Crystal  Space group  Case  Theory  Remark  Result
vacancy-compensated Ga-doped Pca2₁ Hf0.5Zr0.5O2, Ga on 12.5% of cation sites and vacancies on 3.12% of O sites  -  zero stress, one Hf14Zr14Ga4O62 special quasirandom structure (SQS)  GGA-PBEsol  -  ε_r^S (static, mean) 25.6; static dielectric tensor component ε_11 at fixed strain, with 1 along the long axis a 21.0; ε_22^S (static) 26.2; static dielectric tensor component ε_33 at fixed strain, with 3 along the polar axis c 29.7
tetragonal P42/nmc phase of ZrO2 with Y (6.25% of cation sites) and Ti (3.12% of cation sites), charge-balanced by vacancies on 1.56% of the O sublattice  -  zero stress, one Zr29Y2TiO63 special quasirandom structure (SQS)  r²SCAN  not checked against measurements  shortest lattice parameter of the pseudocubic cell 5.109 Å; intermediate pseudocubic lattice parameter 5.109 Å; longest cell edge in the pseudocubic setting 5.196 Å
OSiO_ads → SiO_ads + O_ads on silicon-terminated TiSi2(111) with the C54 structure  -  -  rev-vdW-DF2  this method missed its lab check; the surface itself rearranges  forward activation barrier from the adsorbed reactant 0.51 eV
e + B2Br4 → Br + BBr2BBr+ + 2e (dissociative ionization, gas phase)  -  parent molecule: diboron tetrabromide  CCSD(T)//ωB97X-D3(BJ)  not checked against measurements  E_th (thermochemical, 0 K) 11.32 eV
aqueous cleavage of the Si-N bond of Si(NH2)2(OH)-NHSiH3 (a cluster model of silicon nitride) by HO2⁻ (keeping its O-O bond)  -  extra explicit waters: 3, etchant: 1 M, mechanism: associative  ωB97M-V/SMD//B3LYP-D4  this method missed its lab check; the change with temperature is unreliable; ωB97M-V's Si-N barriers are far below those from measured etch rates  largest free energy barrier at 80 °C measured from the reactants or any preceding minimum 56.1 kJ mol⁻¹; common logarithm of the transition-state theory (TST) rate per bond per second in 1 molar etchant at 80 °C 4.6
an isolated pair of neutral B and Nb atoms  -  lowest electronic state found, relative to the separate atoms  scalar-relativistic Hartree-Fock  not checked against measurements  E_int at R = 1.5 Å 2.989 eV; E_int at R = 1.6 Å 1.730 eV
β-Si3N4(0001) terminated with 6.0 NH2 and 6.0 NH groups per nm²  -  reaction N-H* + Ti(OiPr)4 → N-Ti(OiPr)3* + iPrOH (first ligand exchange), 1.50 nm² surface cell  ωB97M-V//r2SCAN+rVV10  not checked against measurements  reactant adsorption energy (negative if bound) -1.15 eV; overall reaction energy, from separated reactants to separated products -0.05 eV; reaction energy at the most stable site found, from separated reactants to separated products -0.16 eV; ΔE_rxn from the separated reactants to the adsorbed products, prior to desorption -0.65 eV; energy of desorption of the gaseous product 0.60 eV
Te-doped Si (Fd-3m, 3.9×10²⁰ cm⁻³, 0.781 at.% substitutional Te)  -  periodically repeated neutral dopants, lattice constants fixed at the undoped r2SCAN values, no SOC  HSE06 on r2SCAN geometries  not checked against measurements  doping-induced valence band edge shift (aligned at the host cores) -0.040 eV; retained spectral weight at the valence band maximum (VBM) 99 %; VBM weight on Te 1.1 %; ΔE_C on doping (host-core aligned) -0.141 eV; Bloch character retained by the conduction band edge 80 %; projection of the CBM state onto Te 8.3 %
baddeleyite-type HfO2  -  ruthenium interstitial (Ru(i)), q = -1, S = 1/2, approximately C1 symmetry  PBEsol on HSE06 geometries  this charge is never the stable one  total spin population on the Hf atoms 0.03 electrons; total spin population on the O atoms 0.22 electrons; total spin population on the Ru atoms 0.75 electrons
Ni(111) surface reaction AlH2(N(CH3)3) → AlH2 + N(CH3)3 (all species adsorbed)  -  -  optB88-vdW//rev-vdW-DF2  the same calculation in rev-vdW-DF2 missed its lab check; only an estimate, as no saddle converged; a reactant or product has no intact minimum; further bonds break past the saddle  forward activation barrier from the adsorbed reactant 1.15 eV
vacancy-compensated Ba-doped Pca2₁ HfO2, Ba on 3.12% of cation sites and vacancies on 1.56% of O sites  -  (111) epitaxial film, biaxial strain of +2%, alloy modelled by one Hf31BaO63 SQS, spatially uniform switching where the spacer layers turn polar and the polar layers turn into spacers  r2SCAN+rVV10  not checked against measurements  polarization reversal barrier 67.5 meV per formula unit; E_reversed − E_initial (dopants fixed in place) 18.6 meV per formula unit; half the switched polarization along c 45.0 μC/cm2; projection of the spontaneous electric polarisation onto the film normal 25.6 μC/cm2
clean W(110)  -  reaction C6H9* + H2O → hexyne + OH* at a full inhibitor layer of 3-hexyne (bound by hexyne → C6H9* + ½ H2; 3.4 per nm²), in-plane cell area 1.48 nm², pressure of the gas 10 Pa  transition-state theory on r2SCAN+rVV10  this method missed its lab check on layers' densities and losses  log10 of the desorption rate constant of the gaseous product in s⁻¹ at 250 °C -13.0; log10 of the reactive uptake coefficient at 250 °C -19.9
vacancy of Sn beside a vacancy of S in free-standing monolayer 1T-SnS2  -  -  r2SCAN+rVV10  one charge is never the lowest in HSE06 (negative U); an unsure charge correction; such values missed their lab check  (2-/-) CTL above the VBM 2.04 eV; (2-/-) CTL below the CBM -0.09 eV; ε(-1/-2) − E_vac -5.07 eV
Ga0.75Sc0.25N (wurtzite), O content 6.25% of anion sites, compensating cation vacancies 2.08% of cation sites  -  stress-free, one Ga35Sc12N45O3 SQS, homogeneous ferroelectric reversal along the path through the layered-hexagonal nonpolar reference  DFT-LDA  not checked against measurements  polarization reversal barrier 227.2 meV per formula unit; E_reversed − E_initial (dopants fixed in place) 10.1 meV per formula unit
In-Ga-Zn oxide (amorphous, 2:3:1 metal atomic ratio)  -  O atom (bonded to 2 In and 2 Ga at 1.84 to 2.53 Å), defect-free quenched configuration #1  r2SCAN with semicore states  such values missed their lab check; a learned potential made the glass  ¹⁷O C_Q 3.89 MHz
O vacancy near the amorphous Al2O3/amorphous In3GaZn2O8 interface  -  6.6 Å into the amorphous In3GaZn2O8 from interface 2, total charge 0, reaction: the O vacancy + H2 → 2 H on its cations  r²SCAN  one path at one site in one model; the H2 is bound to the site; an end point may not be fully relaxed; more than one step, with one saddle converged; the path dips below its start; the start differs between HSE06 and r2SCAN; only H's modes are counted; not checked against measurements  change in forward barrier height due to zero-point energy, for hydrogen -0.133 eV; change in forward barrier height due to zero-point energy, deuterated -0.094 eV; zero-point energy correction to the reverse barrier for hydrogen -0.082 eV; zero-point shift of the backward barrier, ²H -0.058 eV; ZPE correction to the reaction energy (H) -0.051 eV; zero-point energy correction to the reaction energy, with deuterium -0.036 eV
baddeleyite (ZrO2)  -  barium dopant on a zirconium site (BaZr)  HSE  the host's gap may be too narrow  (0/+) CTL above the VBM 1.04 eV; donor ionization energy (0/+) 4.22 eV
H-terminated Si(100)-(2×1) with one H per dimer atom  -  reaction Si-H* + HfI4 → Si-HfI3* + HI (ligand exchange on a hydrogen-ended surface), 1.18 nm² surface cell  r2SCAN+rVV10  -  transition-state interatomic distance of the H–I bond made in the reaction 1.67 Å; transition-state interatomic distance of the Hf–Si bond made in the reaction 2.72 Å; TS bond length of the Si–H bond that is cleaved 2.51 Å; TS bond length of the Hf–I bond that is cleaved 3.19 Å; lower bound on the TS imaginary frequency 415 cm^-1
CH2CH* → CH2* + CH* on Ru/Si-terminated RuSi(110) with the CsCl structure  -  -  harmonic transition-state theory on r2SCAN+rVV10//rev-vdW-DF2  the same calculation in rev-vdW-DF2 missed its lab check on barriers  lg(k_fwd/s⁻¹) at 200 °C -4.0; lg(k_fwd/s⁻¹) at 300 °C -1.0; lg(k_fwd/s⁻¹) at 400 °C 1.1; log10 of the reverse rate coefficient in s⁻¹ per surface site at 300 °C, for unit coverages of the reacting species 6.4
InAs  -  aluminum dopant on an indium site (AlIn), neutral charge state  HSE06 (partly with r2SCAN force constants) + T-matrix and Boltzmann transport  the same calculation in r2SCAN missed its lab check  defect density required to reduce the lattice thermal conductivity by 10% at 300 K 3.2e+19 cm^-3; defect density required to reduce the lattice thermal conductivity by 50% at 300 K 4.6e+20 cm^-3
adsorbed SiO on Al/Co-terminated CoAl(110)  -  -  detailed balance with unit sticking on RPBE//rev-vdW-DF2  the same calculation in rev-vdW-DF2 missed its lab check on binding energies  log10 of the rate constant for desorption in s⁻¹ at 200 °C -5.2; log10 of the rate constant for desorption in s⁻¹ at 300 °C -1.5; log10 of the rate constant for desorption in s⁻¹ at 400 °C 1.1
amorphous Ta2O5 network  -  reaction Ta-O + H2O → Ta-OH + H-O of one molecule with one Ta-O bond, at a typical Ta–O–Ta linkage of 141°, breaking bond 1.81 Å, target Ta bonded to 5 O, leaving O to 2 Ta  r2SCAN+rVV10  not checked against measurements; a learned potential made the glass; other bonds change too; the search is unsure in glasses with a metal  energy of the molecular precursor state relative to the gas-phase molecule plus the empty glass -0.36 eV
Ag_Al at the Σ5 (210)[001] STGB in L1₂ Al3Sc  -  replacing Al at the most compressed boundary site, coverage of one solute atom per 1.12 nm²  r²SCAN  not checked against measurements  bulk-to-segregation-site energy difference for the solute, substitutional in bulk Al3Sc as reference (negative = exothermic segregation) -0.03 eV
H–In pair (neutral atoms, isolated)  -  zero of energy at infinitely separated atoms, lowest electronic state obtained  scalar-relativistic ωB97M-V  not checked against measurements  E_int at R = 0.25 Å 647.3 eV; E_int at R = 0.3 Å 440.1 eV; E_int at R = 0.35 Å 305.5 eV; E_int at R = 0.4 Å 215.7 eV; E_int at R = 0.45 Å 155.1 eV; E_int at R = 0.5 Å 113.7 eV
V3P  P42/n  -  r2SCAN+rVV10//rev-vdW-DF2  not checked against measurements  harmonic Gibbs free energy of formation at 200 °C from solid V and black phosphorus -0.712 eV/atom; harmonic Gibbs free energy of formation at 300 °C from solid V and black phosphorus -0.704 eV/atom; harmonic Gibbs free energy of formation at 400 °C from solid V and black phosphorus -0.696 eV/atom
Ga–Mo pair (neutral atoms, isolated)  -  lowest state found, E_int/V_nn, with V_nn the nuclear repulsion energy  scalar-relativistic r2SCAN  not checked against measurements  V(r)/[Z₁Z₂e²/(4πε₀r)] at a separation of 0.7 Å 0.0224; V(r)/[Z₁Z₂e²/(4πε₀r)] at a separation of 0.8 Å 0.0152; V(r)/[Z₁Z₂e²/(4πε₀r)] at a separation of 0.9 Å 0.0107; V(r)/[Z₁Z₂e²/(4πε₀r)] at a separation of 1 Å 0.00760; V(r)/[Z₁Z₂e²/(4πε₀r)] at a separation of 1.1 Å 0.00540; V(r)/[Z₁Z₂e²/(4πε₀r)] at a separation of 1.2 Å 0.00383
dissociation of an isolated Sn(allyl) molecule into atomic tin and an allyl radical  -  -  ωB97M-V//ωB97X-D3(BJ)  not checked against measurements; an atom's spin-orbit lowering may be too small  BDE at 0 K 2.00 eV
In-Ga-Zn oxide (amorphous, 2:1:1 metal atomic ratio)  -  O atom (bonded to 3 In and 1 Zn; 3.13 Å from the defect) at an O vacancy holding one H (charge +1; as H on metal; the missing O was bonded to 2 In and 2 Zn; nearest metals Zn at 2.0 Å, In at 2.2 Å, In at 2.2 Å, Zn at 2.5 Å and Zn at 3.5 Å)  r²SCAN  not checked against measurements; a learned potential made the glass; without the cell's charged background, about 0.2 eV higher per unit of positive charge; with the core hole its sign may differ  initial-state oxygen 1s core-electron binding energy minus its mean value in the film without defects 0.42 eV; O 1s binding energy shift without final-state effects, relative to the same atom in the absence of the defect 0.31 eV
Co at the Σ5 (210)[001] symmetric tilt grain boundary in fcc Cu  -  substituting for Cu, 7.0 solute atoms per nm²  PBEsol + Landauer transport  the same calculation in r2SCAN missed its lab check on pure metals' clean boundaries; the solute hardly binds there; the solute's site lies off the boundary plane; the functionals differ widely on the added resistance; what a magnetic solute adds depends strongly on the functional  spin-resolved specific resistance (spin up) 0.402 fΩ m²; spin-down RA product 3.21 fΩ m²
amorphous In-Ga-Zn oxide (In:Ga:Zn = 5:1:3)  -  O atom (of a hydroxyl; neighbours In at 2.13 Å (which has 6 O), In at 2.15 Å (4 O), In at 2.31 Å (5 O); H at 0.992 Å; 0.99 Å from the defect) at interstitial H (charge -1; as a hydroxyl; nearest metals Ga at 2.4 Å, In at 2.4 Å, In at 2.7 Å, Ga at 2.9 Å and In at 2.9 Å)  HSE06 on r2SCAN geometries  such values missed their lab check; a learned potential made the glass; the structure isn't a minimum in HSE06; metals trap two of the electrons, and in HSE06 such forms are almost never as stable as charge +1; includes a lasting rearrangement of the glass  ¹⁷O C_Q -4.42 MHz; electric field gradient asymmetry parameter 0.78
a-InGaZnO4 (low density, 4.75 g/cc)  -  O atom (bonded to 1 In, 1 Ga and 1 Zn; 2.49 Å from the defect) at interstitial H (charge -1; as H on metal; nearest metals Ga at 1.7 Å, In at 2.0 Å, In at 2.4 Å, In at 3.2 Å and Ga at 3.4 Å)  LAK on r2SCAN geometries  such values missed their lab check; a learned potential made the glass; usually not the lowest form at this charge  ¹⁷O C_Q 4.96 MHz
Al2O3(0001) (α phase, clean surface)  -  surface Al atom (bonded to 3 O, and to F of the adsorbate; 0.7 Å above the adsorbate-free surface's top heavy atom; one of 2 alike) beside reacted MoF6 (split into F4Mo (on Al and O) and 2 × F (on Al)), 0.73 nm⁻² coverage  r2SCAN ΔSCF on r2SCAN+rVV10 geometries  its lab check passed, but had no case like this; its calibration, in a metal, may not carry over; other products may be lower  E_B(Al 2p3/2) (adsorbate-free surface E_vac = 0, calibrated to one experimental line) 78.88 eV